Simulation summary

r2SCAN+rVV10 predicts that a free-standing (112) film of 6 cation layers cut from anatase (I41/amd) TiO2 (with 1 × (O replaced by 2 Cl) on each face per 29 Å² cell) (remark: not checked against measurements) has a mean cation q_Bader (cation layer 1 from the surface, two-face average) of 2.22 e, a mean cation q_Bader (cation layer 2 from the surface, two-face average) of 2.35 e and a mean cation q_Bader (cation layer 3 from the surface, two-face average) of 2.35 e. r2SCAN+rVV10 gives a free-standing rhombohedral (R3) HfO₂(111) slab with 5 cation layers (indexed on a 5.1 × 5.1 × 5.1 Å cell, at +1.5% biaxial strain, bare, faces named by its polarization as cut) (remark: not checked against measurements; the film left that phase as it relaxed, and what it became depends on the search) an average cation Bader charge in cation layer 1 (counted from the positive polar surface) of 2.63 e, an average cation Bader charge in cation layer 2 (counted from the positive polar surface) of 2.66 e, an average cation Bader charge in cation layer 3 (counted from the positive polar surface) of 2.67 e, an average cation Bader charge in cation layer 4 (counted from the positive polar surface) of 2.67 e and an average cation Bader charge in cation layer 5 (counted from the positive polar surface) of 2.64 e. r2SCAN+rVV10 gives an unsupported 8-cation-layer (101) slab cleaved from ferroelectric o-ZrO₂ (Pca21) (polar axis [001], F-substituted surfaces, 2 O per 37 Å² on each face exchanged for 2 F apiece) (remark: not checked against measurements; it may have no barrier to the lower form; only metastable) an average cation Bader charge in cation layer 1 (counted from the positive polar surface) of 2.70 e, an average cation Bader charge in cation layer 2 (counted from the positive polar surface) of 2.71 e, an average cation Bader charge in cation layer 3 (counted from the positive polar surface) of 2.69 e, an average cation Bader charge in cation layer 4 (counted from the positive polar surface) of 2.68 e, an average cation Bader charge in cation layer 5 (counted from the positive polar surface) of 2.69 e and an average cation Bader charge in cation layer 6 (counted from the positive polar surface) of 2.67 e. r2SCAN+rVV10 gives a free-standing (001) film of 6 cation layers cut from β (C2/m) Ga2O3 (indexed on a 12.2 × 3.0 × 5.8 Å cell, 2×1 cell, with 2 HF taken up on each face per 37 Å² cell) (remark: not checked against measurements) a mean cation q_Bader (cation layer 1 from the surface, two-face average) of 1.99 e, a mean cation q_Bader (cation layer 2 from the surface, two-face average) of 1.95 e and a mean cation q_Bader (cation layer 3 from the surface, two-face average) of 1.95 e. r2SCAN+rVV10 gives a vacuum-separated Hf₀.₅Zr₀.₅O₂ (111) slab containing 5 cation layers and constructed from the monoclinic structure (space group P21/c) (alternating planes of hafnium and zirconium, 2 by 1 cell, pristine surfaces) (remark: not checked against measurements) a mean cation q_Bader (cation layer 1 from the surface, two-face average) of 2.62 e, a mean cation q_Bader (cation layer 2 from the surface, two-face average) of 2.66 e and a mean cation q_Bader (cation layer 3 from the surface, two-face average) of 2.66 e. r2SCAN+rVV10 predicts that a (10-10)-cut slab of B4 (wurtzite, P63mc) ZnO with 6 cationic layers and vacuum on both sides (3 adsorbed HF per face in a 2×1 cell (34 Å²)) (remark: not checked against measurements) has a mean cation q_Bader (cation layer 1 from the surface, two-face average) of 1.34 e, a mean cation q_Bader (cation layer 2 from the surface, two-face average) of 1.27 e and a mean cation q_Bader (cation layer 3 from the surface, two-face average) of 1.27 e. r2SCAN+rVV10 gives a (10-10)-cut slab of B4 (wurtzite, P63mc) GaN with 6 cationic layers and vacuum on both sides (1 adsorbed NH₃ per face in a 2×1 cell (33 Å²)) (remark: not checked against measurements) a mean cation q_Bader (cation layer 1 from the surface, two-face average) of 1.61 e, a mean cation q_Bader (cation layer 2 from the surface, two-face average) of 1.62 e and a mean cation q_Bader (cation layer 3 from the surface, two-face average) of 1.62 e. r2SCAN+rVV10 gives a (11-20)-cut slab of B4 (wurtzite, P63mc) AlN with 10 cationic layers and vacuum on both sides (double-sided HF adsorption, 3 per side per 27 Å² cell) (remark: not checked against measurements) a mean cation q_Bader (cation layer 1 from the surface, two-face average) of 2.46 e, a mean cation q_Bader (cation layer 2 from the surface, two-face average) of 2.42 e, a mean cation q_Bader (cation layer 3 from the surface, two-face average) of 2.42 e, a mean cation q_Bader (cation layer 4 from the surface, two-face average) of 2.42 e and a mean cation q_Bader (cation layer 5 from the surface, two-face average) of 2.42 e.